Calculated properties

PBE+D3(BJ) run on CrS3 (Ama2) finished: density = 2.683 g/cm³, mean distance to the nearest neighbour = 2.042 Å, lattice constant a = 6.574 Å, lattice constant b = 9.768 Å, lattice constant c = 5.713 Å, mean distance from the S site to its first shell of neighbours = 2.084 Å